First-principles data

formula	case	method	remark	energy relative to bulk hexagonal (P-3m1) phase and free H₂O at 0 K [meV per cation]
free-standing (0001) film of 4 cation layers cut from hexagonal (P-3m1) La₂O₃	indexed on a 3.9 × 3.9 × 6.1 Å cell, 2×2 cell, with 1 H2O taken up on each face per 53 Å² cell	PBEsol on r²SCAN+rVV10 geometries	not checked against measurements; it may have no barrier to the lower form; only metastable	223.2